crystal	case	functional	remark	Sn-N bond length (min) [Å]	maximum bond distance r_max(Sn–N) [Å]	Sn(adsorbate)-N(surface) bond distance [Å]	height h above the top non-H atom of the adsorbate-free slab [Å]
α-cristobalite SiO2(101) surface with 4.9 NH2 groups per nm²	Sn atom (in C6H18N3Sn; bonded to 3 N, and to N of the surface) of the adsorbed product of the step N-H* + Sn(NMe2)4 → N-Sn(NMe2)3* + HNMe2, coverage 0.61 per nm²	r2SCAN+rVV10	one of several forms of this termination; the surface is metastable, as it has a lower form; the product may have lower forms	2.03	2.05	2.04	1.7